With MACE-MPA-0 (machine-learned potential), we obtain for the (100) surface of Co2GeSi [P2_1, No. 4] (13.4-Å-thick slab) a γ_surf of 1.42 J m⁻².
With PBEsol+D3, we obtain for the (100) surface of Ag3Sb [Pmmn, No. 59] (4.9-Å-thick slab) (remark: doubtful: it includes the strain energy of another functional's geometry) a γ_surf of 1.11 J m⁻².
With PBEsol, we obtain for the (110) surface of LaOS [Cmce, No. 64] (8.0-Å-thick slab) a γ_surf of 0.96 J m⁻².
Calculations on the (110) surface of NiPdSi2 [Pmm2, No. 25] (4.6-Å-thick slab) with MACE-MPA-0 (machine-learned potential) yield a γ_surf of 0.81 J m⁻².
Calculations on the (110) surface of Al5Ni2PtRu2 [P4/mmm, No. 123] (6.4-Å-thick slab) with r2SCAN yield a γ_surf of 1.82 J m⁻².
With PBEsol, we obtain for the (010) surface of K2BiSbTe4 [C2/m] (11.2 Å film) a γ_surf of 0.37 J m⁻².
With PBE, we obtain for the (110) surface of MoNiTiW [F-43m, No. 216] (8.7-Å-thick slab) a γ_surf of 2.32 J m⁻².
Calculations on the (001) surface of AsCu2 [P4/nmm, No. 129] (17.8-Å-thick slab) with PBE+D3(BJ) (remark: doubtful: it includes the strain energy of another functional's geometry) yield a γ_surf of 1.35 J m⁻².
With PET-MAD-S 1.6 (machine-learned potential), we obtain for the (001) surface of α-ZnP2 [P43212] (4.6 Å film) a γ_surf of 0.64 J m⁻².
With SevenNet-l3i5 (machine-learned potential), we obtain for the (11-20) surface of TiCrC2 [R-3m] (4.4 Å film) a γ_surf of 2.82 J m⁻².
With rigid-ion Morse (force field), we obtain for the (010) surface of ZnTiO3 [Pna21] (7.6 Å film) (remark: doubtful) a γ_surf of 1.78 J m⁻².
With PBEsol, we obtain for the (100) surface of MoSi4W [Cmmm, No. 65] (4.5-Å-thick slab) (remark: doubtful: it includes the strain energy of another functional's geometry) a γ_surf of 2.46 J m⁻².
Calculations on the (110) surface of B2 CoGa (8.2-Å-thick slab) with LDA (VWN) (remark: doubtful: it includes the strain energy of another functional's geometry) yield a γ_surf of 1.97 J m⁻².
Calculations on the (10-10) surface of Hg2Na [P6/mmm, No. 191] (13.5-Å-thick slab) with PW91 (remark: doubtful: it includes the strain energy of another functional's geometry) yield a γ_surf of 0.39 J m⁻².
With PBE, we obtain for the (100) surface of GaAlAs2 [C2] (14.2 Å film) a γ_surf of 0.64 J m⁻².
With PBEsol, we obtain for the (111) surface of NiTi2 [Fm-3m] (13.3 Å film) a γ_surf of 1.57 J m⁻².